Calculated properties

BLYP run on rhombohedral TiMg2GeO6 (R3), (0001)-plane biaxial strain: +0.5% finished: m_e* = 1.28 m_e
PET-OMat-S+D3(BJ) (machine-learned potential) run on orthorhombic ordered Sn0.5Ge0.5O2 (Cmmm) finished: K_0 = 197 GPa
DFT (PBE) run on Ba3Hf2SnO9 (P4/mmm), at 4 GPa finished: cell volume per atom = 14.3 A^3/atom
r2SCAN meta-GGA run on hexagonal CuBaP (P63/mmc), +1% [0001] uniaxial strain, lateral dimensions fixed finished: density of states within about 0.2 eV of the Fermi energy = 0.181 states/eV per atom
DFT (PBEsol) run on tetragonal SiWO5 (I4mm), at 10 GPa finished: lattice parameter along the a axis = 4.884 Å, cell parameter along the c axis = 8.196 Å, density = 4.959 g/cm^3, mean NN distance = 1.689 Å, shortest bond length from Si to its first coordination sphere = 1.664 Å, maximum first-shell Si–neighbour separation r_max = 1.687 Å
DFT (PBE) run on Ni8Ge5Si3 (Pm), +3% shear strain between [100] and [010] finished: mean NN distance = 2.327 Å, shortest bond length from Ge to its first coordination sphere = 2.345 Å, maximum first-shell Ge–neighbour separation r_max = 2.854 Å
DFT (PBEsol) run on orthorhombic MnK2S2 (Ibam), uniaxial [100] strain of +1.6% (remark: doubtful) finished: m_e* = 3.94 m_e
r2SCAN meta-GGA run on Y2Sc5InN8 (Cmmm) finished: cell volume per atom = 12.5 A^3/atom